DFT results

Crystal; Space group; Case; Functional; Remark; Formation enthalpy [eV per atom]; experiment
magnesium zinc oxide MgZnO₂; Cm; ordering with Cm symmetry, 44% of pairs unlike; SevenNet-0 (machine-learned potential); -; -2.07; -
magnesium cobalt platinum carbide Mg₂Co₃Pt₃C₂; P4̄m2; -; GGA-PBEsol; -; -0.08; -
AlB₄N₃Sb₂; Cm; -; r²SCAN+D3(BJ); -; 0.02; -
Li4CaMgSn2; R-3m; -; MACE-MPA-0 (machine-learned potential); -; -0.41; -
stannite copper cadmium germanium selenide; I4̄2m; -; GGA-PBE; doubtful: it includes the strain energy of another functional's geometry; -0.34; -
indium tin nitride InSn₂N; P6₃/mmc; -; WC; -; 0.14; -
Fe-Pd compound Fe₅Pd; P3̄m1; -; GGA-PBEsol; not the ground state; 0.22; -
lead zirconium indium nitride Pb₃Zr₃In₂N₂; P4̄m2; -; PET-MAD-S 1.6 (machine-learned potential); -; -0.34; -
Ge₃S₂Te; I4/mmm; -; MACE-MPA-0 (machine-learned potential); -; -0.12; -
Sr4RuIrO8; C2/m; -; r²SCAN; doubtful: it includes the strain energy of another functional's geometry; -2.29; -
titanium chromium telluride TiCrTe₂; P3̄m1; -; GGA-PBE; -; -0.35; -
potassium mercury zinc arsenide K₂HgZnAs₂; P6̄m2; -; PBE+D3; -; -0.38; -
LiBe₂SiGe; P4/nmm; -; GGA-PBE; -; 0.03; -
Pb5C4Ge; P3m1; -; TPSS; doubtful: it includes the strain energy of another functional's geometry; 1.29; -
chromium cobalt arsenide CrCoAs; P4/nmm; -; GGA-PBE; doubtful: it includes the strain energy of another functional's geometry; -0.04; -
GaAl₃PAs₃; Pm; -; LDA; -; -0.45; -
cobalt indium tin sulfide Co₃InSnS₂; R3̄m; -; PET-OMat-S (machine-learned potential); -; -0.37; -
ZrSiC₂; P6₃mc; -; SevenNet-l3i5 (machine-learned potential); -; 0.08; -
indium yttrium aluminum nitride InY₄AlN₆; P3m1; -; PET-OMat-S (machine-learned potential); -; -1.20; -
beryllium difluoride; Fm3̄m; -; GGA-PBE; -; -2.34; BeF2 (quartz type, P3121): formation enthalpy -1026.8 kJ/mol (298 K)
Mn-Fe-Pt compound MnFe₂Pt₃; P4/mmm; -; GGA-PBEsol; doubtful: it includes the strain energy of another functional's geometry; -0.26; -
GeTiO4; P321; -; GGA-PBEsol; -; -2.28; -
B1 zinc monoxide; -; -; SevenNet-l3i5 (machine-learned potential); -; -1.30; ZnO (zincite, P63mc): formation enthalpy -348.3 kJ/mol (298 K)
lithium gadolinium silicide Li₂Gd₂Si₃; Cmcm; -; PBE+U; -; -0.60; -